Computed values

[DFT-PBEsol] ordered In0.5Ga0.5N (R3m, no. 160), +1% uniaxial strain along [0001]: cell volume per atom = 13.4 Å^3/atom
[DFT (LDA)] CaF2-type NiSi2, at 5 GPa: density of states within about 0.2 eV of the Fermi energy = 0.290 states/eV per atom, average Fermi velocity = 6.574 10⁵ m/s